DFT results

- amorphous Si3N4, surface groups: 4.3 NH2/nm² + 4.3 NH/nm², reaction N-H* + Hf(OtBu)4 → N-Hf(OtBu)3* + tBuOH (Hf(OtBu)4 = tetrakis(tert-butoxo)hafnium) at a full inhibitor layer of acetylacetone (enol) (bound by Hacac + NH2* → C5H7O2* + NH3; 3.4 per nm²), supercell area 1.16 nm², p_gas = 10 Pa: transition-state theory on r²SCAN+rVV10 (remark: not checked against measurements; crowded by its periodic images; from a constrained structure, not a true saddle; its edge-sharing tetrahedra may be unusually reactive; one patch of a glass that a learned potential made; other bonds change too; the slab has a lower form; with estimated vibrations) log10 of the first-order pre-exponential factor for reaction of the adsorbed species in s⁻¹ at 250 °C 10.0, log10 k_fwd (k_fwd in s⁻¹, adsorbed reactant) at 250 °C -65.5
- InGaZnO4 (amorphous, low density, 5.53 g/cm³), O atom (bonded to 1 In, 1 Ga and 2 Zn at 1.91 to 2.41 Å), sample 6, generated by quenching, no defect introduced: r2SCAN (remark: such values missed their lab check; a learned potential made the glass) NQCC C_Q for ¹⁷O 2.75 MHz, quadrupole asymmetry parameter η 0.47
- gaseous Ti(SiCl3)(NMe2)3: PBE0-D3(BJ) dipole moment 6.09 D, HOMO level -6.79 eV, calculated HOMO-LUMO energy gap 5.50 eV, zero-point vibrational energy 662.1 kJ/mol, standard molar entropy S°_m(298 K) 645 J/(mol K), harmonic frequency of the strongest IR band 2993 cm-1
- gaseous Ni(CO)3(PH3), name: tricarbonyl(phosphine)nickel: r²SCAN-D4//ωB97X-D3(BJ) (remark: not checked against measurements; the double hybrid and the other functionals disagree) vertical ionization potential 8.36 eV, adiabatic ionization potential 8.20 eV
- the reaction CHCOH* → CHCO* + H* on Cu(111): RPBE//rev-vdW-DF2 (remark: not checked against measurements) ΔE of reaction with adsorbates at infinite separation -0.33 eV
- carbon–rhodium neutral-atom pair in isolation, lowest electronic state found, relative to the separated-atom limit: scalar-relativistic LDA (remark: not checked against measurements) interaction energy at a separation of 0.45 Å 746.0 eV, interaction energy at a separation of 0.5 Å 553.0 eV, interaction energy at a separation of 0.6 Å 312.9 eV, interaction energy at a separation of 0.7 Å 172.6 eV, interaction energy at a separation of 0.8 Å 92.04 eV, interaction energy at a separation of 0.9 Å 47.32 eV
- amorphous SiO2 surface with Si-CH3 species at an areal density of 4.1 nm⁻², C atom (in C5H10O2; bonded to 2 O and C, and to C of the surface) of reacted tBuCOOH (turned into C6H13O2 (with CH3 from the slab, on Si)), adsorbed at an areal density of 0.69/nm²: r²SCAN on r²SCAN+rVV10 geometries (remark: one small patch, and a learned potential made the glass; other products may be lower) Bader effective charge of carbon in the ground state 1.01 e, net Bader charge of the core-ionized carbon atom, core-hole charge included -0.03 e, gain in QTAIM electron population of the adsorbate due to the core hole (exaggerates the charge transfer) 0.61
- SiH4 adsorbed on Si-terminated NiSi2(111): r²SCAN+rVV10//rev-vdW-DF2 (remark: the same calculation in rev-vdW-DF2 missed its lab check on binding energies) Gibbs free energy change on adsorption (harmonic) at 200 °C and 10 Pa 0.73 eV, Gibbs free energy change on adsorption (harmonic) at 300 °C and 10 Pa 0.92 eV, Gibbs free energy change on adsorption (harmonic) at 400 °C and 10 Pa 1.09 eV
- Al2Cu (I4/mcm), Mo_Al, chemical potentials bounded by the elemental phases or spontaneous vacancy formation, competing compounds not considered: RPBE on r²SCAN geometries (remark: not checked against measurements) defect formation energy of dissolved Mo, Cu-rich chemical potentials, bulk Mo reference 0.62 eV, defect formation energy of dissolved Mo, Al-rich chemical potentials, bulk Mo reference 0.85 eV
- Bi5K6Zn (Pmmn), r²SCAN geometry, a < c < b setting: r²SCAN with spin–orbit coupling + Boltzmann transport with a constant mean free path (remark: the same calculation in r2SCAN missed its lab check; without dispersion, so weakly bound layers or chains may lie too far apart; its Fermi surface is small, so slight doping could change this greatly; the mean Hall coefficient's sign depends on the scattering that is assumed; so anisotropic that a polycrystal's value can lie far from the mean; numerically unsure, as it hardly conducts in one direction) low-field ordinary Hall constant at 295 K for a field applied along the a direction (positive if hole-like) 1600 ×10⁻¹⁰ m³/C, 295 K ordinary Hall coeff. (low field, B along b, − for electrons, + for holes) 110 ×10⁻¹⁰ m³/C, RH (ordinary, B → 0, B ∥ c, T = 295 K, negative if electron-like) 73.0 ×10⁻¹⁰ m³/C, orientationally averaged weak-field ordinary Hall coefficient at 295 K 595 ×10⁻¹⁰ m³/C
- wurtzite GaN (P63mc), Y on Ga's site next to a vacancy of Ga, in the lowest form on its migration path: PBEsol (remark: a rival form or path lies close; not checked against measurements) relaxation volume in charge state -3 with the Fermi level at the valence band maximum 10.9 Å^3, Ω_rel for q = -3 with EF at the conduction-band minimum -5.9 Å^3
- theta-Al2O3, diffusion of oxygen-site chlorine via oxygen vacancies, path: the lowest for long-range travel along one line, charge +3: r2SCAN (remark: not checked against measurements) migration energy ΔEm 2.37 eV, migration volume (positive if pressure raises the barrier) 1.0 Å^3, dE_m/dε for in-plane biaxial strain, (001) plane (ε > 0 in tension) 8 meV/%, strain coefficient of the migration energy under uniaxial tension along [100] 162 meV/%
- amorphous Ga-Zn mixed oxide with a molar Ga-to-Zn ratio of 2:1, Ga atom (neighbours O at 1.83, 1.83, 1.84 and 1.88 Å; nearest metal Zn at 2.84 Å; 1.45 Å from the defect) at an O vacancy (charge +1; the missing O was bonded to 3 Ga; nearest metals Ga at 1.5 Å, Ga at 2.2 Å, Ga at 2.6 Å, Zn at 3.3 Å and Ga at 3.3 Å): LAK on r²SCAN geometries (remark: a learned potential made the glass; this form is never the stable one in HSE06) s-channel spin population in the atom's projector augmented-wave sphere 0.003 electrons, l = 1 projected spin population in the atom's PAW augmentation sphere 0.005 electrons, d contribution to the atomic spin moment inside the PAW sphere 0.002 electrons
- wurtzite OZn, Se_O, charge 0, atom: Zn with 3 O at 1.96 to 1.97 Å and 1 Se at 2.33 Å, 2.3 Å from the defect: r²SCAN ΔSCF (remark: such values missed their lab check, which had only other elements) Zn 2p XPS chemical shift relative to the defect-free host 0.15 eV, initial-state term of ΔEB(Zn 2p) (defective minus perfect crystal) 0.52 eV, screening contribution to the Zn 2p binding-energy shift with respect to the pristine crystal -0.37 eV
- aqueous cleavage of the Si-O bond of Si-OH at a corner of the cage Si4O6, whose other corners bear H (a cluster model of SiO2) by HF, 3 additional explicit H₂O, etchant at 1 mol L⁻¹, associative reaction path: LC-ωPBE-D3(BJ)/SMD//B3LYP-D4 (remark: this method missed its lab check) free energy of adduct intermediate IM3 with respect to the isolated reactants at 25 °C 16.3 kJ/mol, ΔG‡ of TS4 measured from the separated reactants at 25 °C (Si–O scission and H transfer) 34.3 kJ/mol
- an adatom of Si on free-standing monolayer 2H-MoTe2: HSE06 (remark: the same atoms are lower as another defect; such sites, shapes and spins missed their lab check) Δz of Si above the outermost atomic plane (q = -1) 1.27 Å, Bader charge of the Si atom in charge state -1 0.46 e, minimum Si–Te distance for defect charge -2 2.61 Å, Δz of Si above the outermost atomic plane (q = -2) 1.24 Å, Bader charge of the Si atom in charge state -2 0.41 e
- bare (100)-oriented germanium surface with asymmetric dimers in a primitive (2×2) pattern, N atom (in H8NSi3; bonded to 3 Si) of reacted trisilylamine (split into H8NSi3 (on Ge) and H (on Ge)), adsorbed at an areal density of 0.78/nm²: PBEsol ΔSCF on r²SCAN+rVV10 geometries (remark: not checked against measurements; other products may be lower) N 1s CLS relative to N coordinated to 3 Si in an isolated SiH3(NSi2H6) molecule -0.99 eV
- NZr (Fm-3m), freestanding [111]-oriented nanowire, 0.62 nm in diameter,, 20-atom Zr10N10 repeat unit: r2SCAN (remark: magnetic here, unlike the bulk, perhaps spuriously) mean change in bond length after relaxation, relative to the as-cut structure -5.7 %, maximum internuclear distance across the wire 5.3 Å
- tin–tungsten neutral-atom pair in isolation, lowest electronic state found, relative to the separated-atom limit: scalar-relativistic ωB97M-V (remark: not checked against measurements) interaction energy at a separation of 0.9 Å 446.4 eV, interaction energy at a separation of 1 Å 282.1 eV
- molybdenum–indium neutral-atom pair in isolation, state: lowest found, ratio: interaction energy / unscreened nuclear repulsion energy: scalar-relativistic r²SCAN (remark: not checked against measurements) φ(r = 0.35 Å) 0.0969, φ(r = 0.4 Å) 0.0759, φ(r = 0.45 Å) 0.0609, φ(r = 0.5 Å) 0.0500, φ(r = 0.6 Å) 0.0345, φ(r = 0.7 Å) 0.0236
- gas-phase ion-pair formation e⁻ + MoCl2(NCMe) → MoCl(NCMe)⁺ + Cl⁻ + e⁻, NCMe: acetonitrile: r²SCAN-D4//ωB97X-D3(BJ) (remark: not checked against measurements) minimum energy thermochemically required for the reaction at 0 K 7.66 eV
- diamond cubic Si, O_i–Te_Si complex, charge +2, atom: O with 2 Si at 1.60 to 1.63 Å, part of the defect: r²SCAN ΔSCF (remark: such values missed their lab check; one k-point can split like atoms by about 0.3 eV) ΔEB(O 1s) relative to O_i (q = 0) 0.92 eV, initial-state O 1s binding-energy shift with respect to the O interstitial with charge 0 0.92 eV, final-state contribution to the O 1s core-level shift relative to interstitial O in charge state 0 0.00 eV
- amorphous phase of In-Ga-Zn-O with 5:1:6 cation stoichiometry, Ga atom (bonded to 4 O; 3.67 Å from the defect) at an O vacancy (charge 0; the missing O was bonded to 2 In and 2 Zn; nearest metals In at 1.6 Å, Zn at 1.8 Å, Zn at 2.1 Å, In at 2.3 Å and Ga at 3.7 Å): r2SCAN (remark: such values missed their lab check; a learned potential made the glass) ⁷¹Ga quadrupolar coupling constant C_Q 32.4 MHz, quadrupole asymmetry parameter η 0.02
- gaseous HfH4, name: hafnium tetrahydride: binary-encounter-Bethe (BEB) theory on Hartree-Fock orbitals with an ωB97M-V threshold (remark: not checked against measurements; Hartree-Fock's electronic state may differ from DFT's) total electron impact ionisation cross-section at 12 eV 0.415 Å², total electron impact ionisation cross-section at 15 eV 1.82 Å², total electron impact ionisation cross-section at 20 eV 3.81 Å², total electron impact ionisation cross-section at 30 eV 5.87 Å², total electron impact ionisation cross-section at 50 eV 6.89 Å², total electron impact ionisation cross-section at 70 eV 6.86 Å²
- Al2Au (Fm-3m), Cl_i diffusion: r²SCAN + harmonic transition-state theory (remark: not checked against measurements; the barrier differs much at the rougher settings that chose the path; most of the impurity would be trapped at vacancies, so a measured diffusivity would be lower; reaching this path from the most stable site may cost more) log₁₀[D(100 °C)/(m² s⁻¹)] -11.9, log₁₀[D(400 °C)/(m² s⁻¹)] -10.0, log₁₀[D(800 °C)/(m² s⁻¹)] -9.1, activation energy for diffusion from the Arrhenius slope at 400 °C 0.32 eV, log₁₀[D₀/(m² s⁻¹)] at 400 °C -7.6
- F-43m InP host with cadmium incorporated at 3.12% of the indium lattice positions (6.1×10²⁰ cm⁻³), periodically arranged neutral impurities, cell dimensions from r2SCAN+rVV10 for the undoped crystal, no spin-orbit interaction: TASK on r²SCAN geometries (remark: not checked against measurements) penetration of the Fermi level into the valence band 0.174 eV, depth of EF below the CB edge 1.963 eV
- tellurium–mercury neutral-atom pair in isolation, lowest electronic state found, relative to the separated-atom limit: scalar-relativistic Hartree-Fock (remark: not checked against measurements) interaction energy at a separation of 0.9 Å 565.6 eV, interaction energy at a separation of 1 Å 362.2 eV, interaction energy at a separation of 1.1 Å 231.5 eV, interaction energy at a separation of 1.2 Å 148.8 eV, interaction energy at a separation of 1.3 Å 96.60 eV, interaction energy at a separation of 1.4 Å 63.27 eV
- removal of one fluorine atom from an isolated PbF2 molecule to leave PbF: ωB97M-V//ωB97X-D3(BJ) (remark: not checked against measurements) 0 K bond dissociation energy 4.41 eV
- Al2Y (Fd-3m), paired Al and Y vacancies: r2SCAN (remark: this method missed its lab check on diffusion in compounds) effective energy of formation of the defect at 300 °C, stoichiometric crystal 3.13 eV
- the reaction CH3CH(CH2)CH3* → CH3C(CH2)CH3* + H* on Al/Rh-terminated RhAl(110): optB88-vdW//rev-vdW-DF2 (remark: the same calculation in rev-vdW-DF2 missed its lab check) energy barrier for the surface reaction from the adsorbed initial state 0.54 eV
- Mo (Im-3m), Ga on Mo's site next to a vacancy of Mo, in the lowest form on its migration path: r2SCAN (remark: the same calculation in PBEsol missed its lab check) defect relaxation volume -6.8 Å^3
- amorphous In2O3, O atom (bonded to 4 In; 3.71 Å from the defect) at an O vacancy (charge +2; the missing O was bonded to 4 In; nearest metals In at 2.2 Å, In at 2.4 Å, In at 2.4 Å, In at 2.7 Å and In at 4.0 Å): r2SCAN (remark: such values missed their lab check; a learned potential made the glass) NQCC C_Q for ¹⁷O -1.73 MHz, quadrupole asymmetry parameter η 0.32